With r²SCAN ΔSCF on r²SCAN+rVV10 geometries, we obtain for a C atom (bonded to 2 H, C and S) of intact adsorbed BuSH on dehydrated amorphous SiO2 with strained, exposed Si sites and 1.4 free OH/nm² (0.69 nm⁻² coverage) (remark: not checked against measurements; one small patch, and a learned potential made the glass; the surface is metastable, as it has a lower form) a core-level C 1s binding-energy shift (relative to C bonded to 2 H, C and S in gaseous BuSH) of 0.87 eV, an initial-state part of the C 1s shift (relative to C bonded to 2 H, C and S in gaseous BuSH) of 1.72 eV and a final-state (screening) part of the C 1s shift (relative to C bonded to 2 H, C and S in gaseous BuSH) of -0.85 eV.